{"compound": "lithium tetrachlorogallate (LiGaCl4)", "space_group": "P21/c, no. 14", "method": "r2SCAN meta-GGA", "closest Ga–Cl contact distance [Å]": 2.16, "closest Li–Cl contact distance [Å]": 2.47}
{"compound": "C8H20Ga2O2", "space_group": "P-1, no. 2", "method": "r2SCAN+rVV10", "closest H–C contact distance [Å]": 1.08, "closest C–O contact distance [Å]": 1.41, "closest Ga–C contact distance [Å]": 1.95}
{"compound": "CoNi5Ga6", "space_group": "Immm, no. 71", "method": "r2SCAN meta-GGA", "closest Ni–Ga contact distance [Å]": 2.48, "closest Co–Ga contact distance [Å]": 2.50}
{"compound": "Y2Ni4IrGa3", "space_group": "P-4m2", "method": "r2SCAN meta-GGA", "closest Ni–Ga contact distance [Å]": 2.37, "closest Ni–Ir contact distance [Å]": 2.45, "closest Y–Ni contact distance [Å]": 2.97}
{"compound": "CaRhP", "space_group": "I41md, no. 109", "method": "r2SCAN meta-GGA", "closest Rh–P contact distance [Å]": 2.27, "closest Ca–Rh contact distance [Å]": 3.01}
{"compound": "In2SiS3", "space_group": "P-1, no. 2", "method": "r2SCAN+rVV10", "closest Si–S contact distance [Å]": 2.09, "closest In–S contact distance [Å]": 2.82}
{"compound": "Ca3Ni8Ga", "space_group": "R3m, no. 160", "method": "r2SCAN meta-GGA", "first-neighbor distance r(Ni–Ni) [Å]": 2.40, "closest Ni–Ga contact distance [Å]": 2.77, "closest Ca–Ni contact distance [Å]": 2.78}
{"compound": "KSbClF3", "space_group": "Pbca, no. 61", "method": "r2SCAN meta-GGA", "closest Sb–F contact distance [Å]": 1.96, "closest K–F contact distance [Å]": 2.66, "closest Sb–Cl contact distance [Å]": 3.07}
{"compound": "Na3PdIn2O6", "space_group": "C2/m, no. 12", "method": "r2SCAN meta-GGA", "closest Pd–O contact distance [Å]": 2.04, "closest In–O contact distance [Å]": 2.17, "closest Na–O contact distance [Å]": 2.37}
{"compound": "Sr2Pt3ZnAs4", "space_group": "P-4m2, no. 115", "method": "r2SCAN meta-GGA", "closest Pt–As contact distance [Å]": 2.51, "closest Zn–As contact distance [Å]": 2.62, "closest Sr–As contact distance [Å]": 3.34}
{"compound": "Ni2Nb9S6", "space_group": "P-62m, no. 189", "method": "r2SCAN meta-GGA", "closest Nb–S contact distance [Å]": 2.39, "closest Ni–Nb contact distance [Å]": 2.52}
{"compound": "CaNi4AsP2", "space_group": "P4/mmm, no. 123", "method": "r2SCAN meta-GGA", "closest Ni–P contact distance [Å]": 2.24, "closest Ni–As contact distance [Å]": 2.37, "closest Ca–P contact distance [Å]": 2.99}
{"compound": "Hf2Pd5Pt5", "space_group": "C2/m, no. 12", "method": "r2SCAN meta-GGA", "closest Hf–Pd contact distance [Å]": 2.77, "closest Hf–Pt contact distance [Å]": 2.77, "first-neighbor distance r(Pt–Pt) [Å]": 2.77, "closest Pd–Pt contact distance [Å]": 2.78, "first-neighbor distance r(Pd–Pd) [Å]": 2.79}
{"compound": "CrTa2O5N", "space_group": "Cmmm, no. 65", "method": "r2SCAN+U", "closest Ta–N contact distance [Å]": 1.94, "closest Ta–O contact distance [Å]": 1.96, "closest Cr–O contact distance [Å]": 1.99, "closest Cr–N contact distance [Å]": 2.00}
{"compound": "ZnCl6", "space_group": "P-1, no. 2", "method": "r2SCAN+rVV10", "first-neighbor distance r(Cl–Cl) [Å]": 2.03, "closest Zn–Cl contact distance [Å]": 2.38}
{"compound": "C13H10F3NO2", "space_group": "P-1, no. 2", "method": "r2SCAN+rVV10", "closest H–N contact distance [Å]": 1.02, "closest C–H contact distance [Å]": 1.08, "closest C–O contact distance [Å]": 1.22, "closest C–F contact distance [Å]": 1.34, "closest C–N contact distance [Å]": 1.35, "first-neighbor distance r(C–C) [Å]": 1.36}
{"compound": "RbHg2Se2I", "space_group": "Cmcm, no. 63", "method": "r2SCAN+rVV10", "closest Hg–Se contact distance [Å]": 2.48, "closest Rb–Se contact distance [Å]": 3.37, "closest Rb–I contact distance [Å]": 3.60}
{"compound": "YCuAuGe2", "space_group": "I-4m2, no. 119", "method": "r2SCAN meta-GGA", "first-neighbor distance r(Ge–Ge) [Å]": 2.41, "closest Au–Ge contact distance [Å]": 2.53, "closest Cu–Ge contact distance [Å]": 2.53, "closest Y–Ge contact distance [Å]": 3.17}
{"compound": "Ta2Cr3Fe", "space_group": "R-3m, no. 166", "method": "r2SCAN meta-GGA", "first-neighbor distance r(Cr–Cr) [Å]": 2.40, "closest Cr–Fe contact distance [Å]": 2.47, "closest Ta–Fe contact distance [Å]": 2.82}
{"compound": "Li2PtSb", "space_group": "F-43m", "method": "r2SCAN meta-GGA", "first-neighbor distance r(Li–Li) [Å]": 2.73, "closest Li–Pt contact distance [Å]": 2.73, "closest Li–Sb contact distance [Å]": 2.73}
{"compound": "Y3Pd3Al8", "space_group": "Immm, no. 71", "method": "r2SCAN meta-GGA", "closest Pd–Al contact distance [Å]": 2.52, "closest Y–Pd contact distance [Å]": 3.10, "closest Y–Al contact distance [Å]": 3.11}
{"compound": "V2Rh9Al", "space_group": "P4/mmm, no. 123", "method": "r2SCAN meta-GGA", "closest V–Rh contact distance [Å]": 2.59, "first-neighbor distance r(Rh–Rh) [Å]": 2.65, "closest Rh–Al contact distance [Å]": 2.67}
{"compound": "ZnSbF5", "space_group": "C2/c", "method": "r2SCAN meta-GGA", "closest Zn–F contact distance [Å]": 1.96, "closest Sb–F contact distance [Å]": 1.99}
{"compound": "C10H12Cl4CoN2", "space_group": "P-1, no. 2", "method": "r2SCAN+rVV10", "closest N–H contact distance [Å]": 1.03, "closest H–C contact distance [Å]": 1.08, "closest Co–Cl contact distance [Å]": 2.25}
{"compound": "Rh3GaB", "space_group": "P63/mmc", "method": "r2SCAN meta-GGA", "closest Rh–B contact distance [Å]": 2.06, "closest Rh–Ga contact distance [Å]": 2.80}
{"compound": "Ca2Pd4Ge3", "space_group": "Cmce, no. 64", "method": "r2SCAN meta-GGA", "closest Pd–Ge contact distance [Å]": 2.55, "closest Ca–Pd contact distance [Å]": 2.98}
{"compound": "Li4MnHfO6", "space_group": "C2, no. 5", "method": "r2SCAN+U", "closest Mn–O contact distance [Å]": 1.91, "closest Li–O contact distance [Å]": 1.98, "closest Hf–O contact distance [Å]": 2.07}
{"compound": "W2RhIr", "space_group": "Pmm2, no. 25", "method": "r2SCAN meta-GGA", "closest W–Rh contact distance [Å]": 2.71, "closest W–Ir contact distance [Å]": 2.72}
{"compound": "Y2Co3Sn5", "space_group": "Cmc21, no. 36", "method": "r2SCAN meta-GGA", "closest Co–Sn contact distance [Å]": 2.53, "closest Y–Co contact distance [Å]": 2.78, "closest Y–Sn contact distance [Å]": 3.11}
{"compound": "IrAuZn2", "space_group": "I4/mmm, no. 139", "method": "r2SCAN meta-GGA", "closest Au–Zn contact distance [Å]": 2.68, "closest Ir–Zn contact distance [Å]": 2.68}
{"compound": "FeRuSi2", "space_group": "P4/mmm", "method": "r2SCAN meta-GGA", "closest Fe–Si contact distance [Å]": 2.41, "closest Ru–Si contact distance [Å]": 2.50}
{"compound": "CuAl", "space_group": "Pmmn, no. 59", "method": "r2SCAN meta-GGA", "closest Cu–Al contact distance [Å]": 2.56}